K4Mg3H10 (space group I4/mmm)
functional: r2SCAN
average H$_2$ desorption energy for complete release: 1.21 eV per molecule
theoretical weight loss on complete H$_2$ release: 4.21 %